r2SCAN gives a Ga atom (neighbours O at 1.81, 1.84 and 1.87 Å; H at 1.62 Å; nearest metal Zn at 3.13 Å; 1.6 Å from the defect) at an O vacancy holding one H (charge +1; as H on metal; the missing O was bonded to 1 In, 1 Ga and 1 Zn; nearest metals Ga at 1.6 Å, Zn at 2.1 Å, In at 2.5 Å, Zn at 3.0 Å and In at 3.6 Å) in low-density a-InGaZnO4 model with ρ = 5.24 g·cm⁻³ (remark: such values missed their lab check; a learned potential made the glass; the sign means little, as η is near 1) a ⁷¹Ga NMR quadrupolar coupling parameter C_Q of 12.6 MHz and a quadrupolar asymmetry parameter η_Q of 0.99.